[r²SCAN] Ta3Zn3N [Fd-3m]: energy of the cheapest swap of two unlike atoms = 2.78 eV
[r²SCAN] FeCo4Ni8 [C2/m]: energy of the cheapest swap of two unlike atoms = -0.13 eV
[r²SCAN] sulvanite Cu3VS4 [P-43m]: energy of the cheapest swap of two unlike atoms = 2.85 eV
[r²SCAN] HfNiAs [Pnma]: energy of the cheapest swap of two unlike atoms = 2.06 eV
[r2SCAN+U] Mn3WO6 [R-3]: energy of the cheapest swap of two unlike atoms = 1.98 eV
[r²SCAN] hafnium digermanide [Cmcm]: energy of the cheapest swap of two unlike atoms = 3.18 eV
[r²SCAN] FeCo5Ga2 [I4/mmm]: energy of the cheapest swap of two unlike atoms = -0.39 eV
[r²SCAN] YMgPd [P-62m]: energy of the cheapest swap of two unlike atoms = 0.78 eV
[r²SCAN] Fe3Co5 [Cmmm]: energy of the cheapest swap of two unlike atoms = -0.03 eV
[r²SCAN] Sr2Rh3Sn [R-3m]: energy of the cheapest swap of two unlike atoms = 0.89 eV
[r²SCAN] Ni3Sn [P63/mmc]: energy of the cheapest swap of two unlike atoms = 1.92 eV
[r²SCAN] NaAlTe2 [I4/mcm]: energy of the cheapest swap of two unlike atoms = 2.47 eV
[r²SCAN] HfMn6Ge6 [P6/mmm]: energy of the cheapest swap of two unlike atoms = 2.57 eV
[r²SCAN] WSn [P213]: energy of the cheapest swap of two unlike atoms = 0.44 eV
[r²SCAN] YCo3B2 [P6/mmm]: energy of the cheapest swap of two unlike atoms = 2.77 eV
[r²SCAN] Hf2Ni [C2/m]: energy of the cheapest swap of two unlike atoms = 1.55 eV